Calculated properties

r2SCAN+rVV10 predicts that trigonal YLi₂Cs₃Br₉ (P-3m1, trigonal) has a volume magnetization μ_0M of 0.024 T and a spin polarization P at the Fermi energy of -65 %.